formula; space group; case; method; remark; result
polar orthorhombic HfO2; Pca21; Y_Hf-Si_Hf pair; HSE06; the host may rearrange around Si_Hf–Y_Hf(+1); net spin moment (charge +1) 2 μB
theta-Al2O3; C2/m; H_i-Mg_Al pair; HSE06; -; "net spin moment (charge +1) 1 μB; net spin moment (charge 0) 0 μB; net spin moment (charge -2) 0 μB"